Computed values

formula  symmetry  method  elastic shear modulus [GPa]  Young modulus [GPa]
CaSc2O  R-3m  r²SCAN  28  72